GdPd2Si in Pnma, No. 62
functional: r²SCAN
log moment slope with log volume: 0.01
hydrostatic bulk modulus: 131 GPa

Gd2Pd2In in P4/mbm
functional: r²SCAN
log moment slope with log volume: 0.03
hydrostatic bulk modulus: 89.0 GPa

LaFe2Si in R-3m, No. 166
functional: r²SCAN
log moment slope with log volume: 1.26
hydrostatic bulk modulus: 90.9 GPa

VRuRh6 in P4/mmm, No. 123
functional: r²SCAN
log moment slope with log volume: 3.67
hydrostatic bulk modulus: 271 GPa

NiRh7 in Fm-3m, No. 225
functional: r²SCAN
log moment slope with log volume: 2.30
hydrostatic bulk modulus: 265 GPa

Ni6IrPd in P4/mmm, No. 123
functional: r²SCAN
log moment slope with log volume: 0.80
hydrostatic bulk modulus: 222 GPa

NbMnFe in Imma, No. 74
functional: r²SCAN
log moment slope with log volume: 1.93
hydrostatic bulk modulus: 147 GPa

NiRh2Pt6 in C2/m
functional: r²SCAN
log moment slope with log volume: 2.94
hydrostatic bulk modulus: 247 GPa